DFT results

Within DFT-PBE, Pt6Bi2P (I4/mmm) is found to have a formation energy per atom of -0.25 eV atom⁻¹. Mg3Rh8Tl4Sn3 (No. 123) was studied in DFT (r2SCAN), where its formation energy per atom equals -0.42 eV atom⁻¹. Within r2SCAN+rVV10, LiPt2Al (No. 225) is found to have a formation energy per atom of -0.97 eV atom⁻¹. BiBO3 (No. 167) was studied in r2SCAN+rVV10, where its formation energy per atom equals -2.01 eV atom⁻¹. RaCu2S2 (No. 12) was studied in DFT (r2SCAN), where its formation energy per atom equals -1.05 eV atom⁻¹. Within r2SCAN+rVV10, Cd3Zn2Cl10 (No. 166) is found to have a formation energy per atom of -1.31 eV atom⁻¹. Th2N2SeBr (No. 64) was studied in DFT (r2SCAN), where its formation energy per atom equals -2.03 eV atom⁻¹. lucabindiite (KAs4O6Cl) was studied in HSE06+D3, where its formation energy per atom equals -1.38 eV atom⁻¹.